{"formula": "Zr4Cu3PdAl4", "sg": "P2/m", "xc": "HSE06", "remark": "doubtful: the cells may be in different spin or electronic states, so their differences needn't come from the stated change", "energy of mixing from ZrCuAl and ZrPdAl in the Imma structure [meV/atom]": -7.136}